DFT results

r²SCAN run on ZrSiO₄ (zirconium silicate) (space group No. 141), O-site vacancy, charge state 0 (remark: such values missed their lab check, which had only other elements) finished: ΔEB(Zr 3d) w.r.t. perfect bulk (initial-state approx., 1 atom, 2.1 Å from defect center) = 0.12 eV, ΔEB(Zr 3d) w.r.t. perfect bulk (initial-state approx., 1 atom, 2.3 Å from defect center) = -0.18 eV